Simulation summary

Q: What does DFT-r2SCAN give for V6C5 (P3_112)?
A: The D_calc is 5.69 g/cm³, the energy relative to competing phases is -25 meV/atom, the E_coh is 6.67 eV per atom and the density of states at the Fermi level is 0.51 per eV per atom.

Task: estimate the DFT-r2SCAN result for Mg6VO8 (Fm-3m).
Answer: D_calc 3.64 g/cm³, energy relative to competing phases 27 meV/atom and E_coh 5.40 eV per atom

Task: estimate the DFT-r2SCAN result for Fe7Ge4 (Cmcm).
Answer: D_calc 7.98 g/cm³, energy relative to competing phases 92 meV/atom, E_coh 4.35 eV per atom and density of states at the Fermi level 0.54 per eV per atom

Q: What does DFT-r2SCAN give for Ag3In2 (P-3m1)?
A: The D_calc is 8.69 g/cm³, the energy relative to competing phases is 21 meV/atom, the E_coh is 2.71 eV per atom and the density of states at the Fermi level is 0.25 per eV per atom.